First-principles data

Q: What does r2SCAN give for Fe4CoNiB4 [No. 12]?
A: The mean distance from Ni to its 2 nearest neighbours is 2.101 Å and the mean distance from Co to its 2 nearest neighbours is 2.138 Å.